Simulation summary

DFT (r2SCAN) predicts that AgZn<sub>7</sub>Ga<sub>4</sub> (P-3m1, trigonal) has a density of states within about 0.4 eV of the Fermi energy of 0.291 states/eV per atom. r2SCAN+D3(BJ) gives a neutral O vacancy defect (site 2 of 3) in VIrO<sub>5</sub> (C2/c, monoclinic) (28-atom cell) a density of states within about 0.4 eV of the Fermi energy of 0.398 states/eV per atom.